First-principles data

compound & symmetry & case & method & remark & result \\
\hline
WMo3S8 & Imm2 & - & optB88-vdW & - & harmonic average of the effective mass of holes over crystal directions 0.808 mₑ \\
Mg$_{2}$Zn$_{3}$O$_{5}$ & R3m, rhombohedral & at 8 GPa & mBJ & - & harmonic average of the effective mass of holes over crystal directions 1.404 mₑ \\
InAl$_{2}$P$_{3}$ & P3m1, trigonal & at 8 GPa & TASK & - & harmonic average of the effective mass of holes over crystal directions 0.362 mₑ \\
ZrCl$_{4}$ & P2/c, monoclinic & at 6 GPa & PBE+D3(BJ) & doubtful & harmonic average of the effective mass of holes over crystal directions 1.156 mₑ \\
Zn6S2Se3Te & P3m1 & +3% shear strain between [0001] and [1-100] & revPBE+D3(BJ) & - & harmonic average of the effective mass of holes over crystal directions 0.305 mₑ \\
BeZnS2 & R3m & +3% biaxial strain in the (0001) plane & AM05 & - & harmonic average of the effective mass of holes over crystal directions 0.532 mₑ; E$_{strained}$ − E$_{unstrained}$ 15.61 meV/atom; mean in-plane normal stress in the tension-positive convention 4.731 GPa \\
W$_{2}$Mo$_{2}$S$_{3}$Se$_{5}$ & Pm, monoclinic & +1.2% biaxial strain in the (001) plane & GFN1-xTB (tight binding) & - & harmonic average of the effective mass of holes over crystal directions 0.998 mₑ; E$_{strained}$ − E$_{unstrained}$ 3.002 meV/atom; mean in-plane normal stress in the tension-positive convention 2.148 GPa \\
cubic perovskite KZnF3 & Pm-3m & - & RPBE & doubtful & harmonic average of the effective mass of holes over crystal directions 1.429 mₑ \\
ScLuO$_{3}$ & P3m1, trigonal & - & r²SCAN & - & harmonic average of the effective mass of holes over crystal directions 0.925 mₑ \\
Pb$_{3}$S$_{2}$Se & I4/mmm, tetragonal & +2.4% biaxial strain in the (001) plane & GGA-PBE & - & harmonic average of the effective mass of holes over crystal directions 0.166 mₑ; E$_{strained}$ − E$_{unstrained}$ 11.76 meV/atom; mean in-plane normal stress in the tension-positive convention 2.680 GPa \\
Al$_{4}$SeS$_{3}$ & Pm, monoclinic & - & GGA-PBEsol & - & harmonic average of the effective mass of holes over crystal directions 0.853 mₑ; polycrystalline shear modulus in the Voigt-Reuss-Hill approximation 15.11 GPa; polycrystalline Young's modulus (Hill) 39.01 GPa; Poisson's ratio ν$_{H}$ in the Hill approximation 0.291; polycrystalline longitudinal sound velocity 4.526 km/s \\
KLaSiS4 & P21/m & - & BLYP+D3(BJ) & - & harmonic average of the effective mass of holes over crystal directions 0.727 mₑ \\
Sr$_{2}$HfSnO$_{6}$ & P4/mmm, tetragonal & at 10 GPa & GGA-PBEsol & doubtful & harmonic average of the effective mass of holes over crystal directions 1.202 mₑ \\
SiO2 & P6222 & -0.5% biaxial strain in the (0001) plane & GGA-PBEsol & doubtful & harmonic average of the effective mass of holes over crystal directions 2.931 mₑ \\
GeSiN$_{2}$O & Cm, monoclinic & +3% uniaxial strain along [010] & GGA-PBE & - & harmonic average of the effective mass of holes over crystal directions 2.323 mₑ; uniaxial stress σ (positive in tension) 6.441 GPa \\
KLaZrTiO$_{6}$ & P2/m, monoclinic & - & GGA-PBE & doubtful & harmonic average of the effective mass of holes over crystal directions 1.458 mₑ \\
GeSc2Te4 & Cccm & - & GGA-PBE & - & harmonic average of the effective mass of holes over crystal directions 0.315 mₑ; total-energy difference E − E(ordered I-4m2) 11.47 meV/atom \\
Sc$_{2}$Al$_{3}$B$_{3}$N$_{8}$ & Pm, monoclinic & at 4 GPa & GGA-PBEsol & - & harmonic average of the effective mass of holes over crystal directions 1.331 mₑ \\
ZrSiC2 & P3m1 & - & GGA-PBEsol & - & harmonic average of the effective mass of holes over crystal directions 0.942 mₑ \\
Al$_{4}$Se$_{3}$S & P3m1, trigonal & - & r2SCAN+D4 & - & harmonic average of the effective mass of holes over crystal directions 0.549 mₑ \\
Hf$_{3}$ZrO$_{8}$ & I-42m, tetragonal & -1% uniaxial strain along [001] & PW91 & doubtful & harmonic average of the effective mass of holes over crystal directions 1.886 mₑ \\
Al$_3$As$_5$GaIn & #44 & - & GGA-PBEsol & - & harmonic average of the effective mass of holes over crystal directions 0.164 mₑ \\
phenacite-type Ge$_{3}$N$_{4}$ & - & +3% uniaxial strain along [0001] & MS2 & - & harmonic average of the effective mass of holes over crystal directions 1.500 mₑ \\
LiBiSCl2 & Cmcm & - & r2SCAN+D3(BJ) & doubtful & harmonic average of the effective mass of holes over crystal directions 1.154 mₑ \\